Simulation summary

Q: What does r2SCAN+rVV10 give for a surface Co atom (bonded to 9 Co, and to F of the adsorbate; 0.1 Å above the adsorbate-free surface's top heavy atom; one of 6 alike) beside intact adsorbed WF6 on Co(0001) (clean surface) (areal coverage of 1.19 per square nanometer) (remark: partly dissociated, with a bond stretched by over 18%)?
A: The smallest bond length d(Co–Co) is 2.43 Å, the longest Co–Co bond length is 2.52 Å and the Co–F bond length to the adsorbate is 2.13 Å.